| compound | space group | case | method | remark | surface energy γ [J/m^2] |
|---|---|---|---|---|---|
| TiNbSi2 | Immm | (100) surface, 7.1 Å film | DFT-PBE | - | 1.89 |
| Pd₂GaSb | Pmn2₁ | (100) facet, slab thickness = 7.5 Å | revPBE | doubtful: it includes the strain energy of another functional's geometry | 0.85 |
| Cd₂ZnTe₃ | I4̄m2 | (100) facet, slab thickness = 9.0 Å | PET-OMat-S (machine-learned potential) | - | 0.19 |
| ordered Ge₀.₅Si₀.₅O₂ | C222₁ | (110) facet, slab thickness = 15.0 Å | DFT-PBEsol | - | 0.95 |
| ζ-Fe2N-type CV₂ | - | (010) facet, slab thickness = 8.5 Å | DFT (LDA) | doubtful: it includes the strain energy of another functional's geometry | 3.89 |
| Li₂VAlO₄ | Pmmn | (100) facet, slab thickness = 6.1 Å | PET-OMat-S (machine-learned potential) | - | 0.59 |
| Ga₂NAs | P3m1 | (112̄0) facet, slab thickness = 9.0 Å | DFT-r2SCAN | doubtful: it includes the strain energy of another functional's geometry | 0.06 |
| TiTaSi₄ | Amm2 | (010) facet, slab thickness = 7.1 Å | DFT-PBE | doubtful: it includes the strain energy of another functional's geometry | 1.73 |
| CoNiSi₄ | C2/m | (001) facet, slab thickness = 12.9 Å | MACE-MPA-0 (machine-learned potential) | - | 1.64 |
| V2CN | P4/mmm | (110) surface, 6.2 Å film | DFT (LDA) | - | 1.74 |
| WMo₂ | Cmmm | (010) facet, slab thickness = 19.8 Å | r2SCAN+rVV10 | doubtful: it includes the strain energy of another functional's geometry | 3.61 |
| cubic GaN | - | (110) facet, slab thickness = 11.1 Å | PET-OMat-S (machine-learned potential) | - | 1.74 |